DFT results

Within RPBE ΔSCF on r2SCAN+rVV10 geometries, a C atom (bonded to 3 H and C; one of 2 alike) of intact adsorbed iPrOH on Ru(0001), with a quarter layer of O in hcp hollows (2×2) (coverage 0.99 per nm²) (remark: not checked against measurements; the hole is probably overscreened in this small cell) is found to have a core-level C 1s binding-energy shift (relative to C bonded to 3 H and C in gaseous iPrOH, a mean over 2 such atoms, after adding the adsorbate-free surface's work function) of -0.34 eV.

Within harmonic transition-state theory on RPBE//rev-vdW-DF2, decomposition of adsorbed SiBrCH₃ to adsorbed CH₃ and adsorbed SiBr on the Mo(110) surface is found to have a log₁₀ of the forward rate constant kf (s⁻¹) at 200 °C of 8.8, a log₁₀ of the forward rate constant kf (s⁻¹) at 300 °C of 9.6 and a log₁₀ of the forward rate constant kf (s⁻¹) at 400 °C of 10.1.